* La2FeGe4 (Amm2), neutral Ge vacancy (V_Ge) (site 1 of 4), supercell of 35 atoms: GGA-PBEsol density of states within about 0.4 eV of the Fermi level 0.712 states/eV per atom, spin polarisation near the Fermi level -17.55 %, net spin moment of the cell 7.532 μB, largest spin moment on one atom 1.544 μB
* CdAs2 (P41212), (001) surface, 10.3 Å film: r2SCAN+D3(BJ) calculated smallest direct gap 1.540 eV
* Ta2VMoC2 (P3m1): r2SCAN+rVV10 density of states within about 0.4 eV of the Fermi level 0.406 states/eV per atom
* Bi2Ge3O9 (P6_3/m), substitutional S impurity at the O site (S_O) (next to 1 Ge), 1 in every 18 substituted: HSE calculated widest gap near the Fermi level 4.314 eV, calculated gap between filled and empty levels 4.314 eV
* Y4Hf2AsP5 (C2/m): r²SCAN density 6.166 g/cm³, mean distance to the nearest neighbour 2.737 Å, lattice constant a 20.43 Å, lattice constant b 3.899 Å, lattice constant c 6.754 Å, β of the conventional cell 109.3 °
* MgCu2Zn4 (R-3m), (0001) facet, 18.5 Å slab: HSE density of states within about 0.2 eV of the Fermi level 0.229 states/eV per atom
* YPtAu2 (I4/mmm): GGA-PBEsol energy of formation -0.79 eV per atom
* MgPb4S5 (Immm), neutral S vacancy (V_S) (site 3 of 3), 30-atom supercell, referenced to the pure elements: rVV10 (remark: doubtful: it includes the strain energy of another functional's geometry) defect formation energy 2.12 eV
* SrMgAu2Ga2 (P-3m1), (10-10) facet, 15.4 Å slab: r2SCAN+SOC (remark: doubtful: it includes the strain energy of another functional's geometry) surface energy 1.18 J/m²
* IrAg2CuAl4 (P3m1), (11-20) facet, 10.5 Å slab: r2SCAN-L (remark: doubtful: the cells may differ in a second way, such as a distortion that only some of them made, so their differences needn't come from the stated change) work function 4.51 eV
* Zn2SnGeP4 (Pm): r²SCAN volume 21.3 Å³ per atom
* CaSrZnBi2 (Cmc2_1): PBEsol+D3(BJ) (remark: doubtful: it includes the strain energy of another functional's geometry) energy of formation -0.63 eV per atom